Formula  Symmetry  Theory  Bulk elastic modulus [GPa]
C1 Hf3 Pb1  Cmcm  DFT-PBEsol  131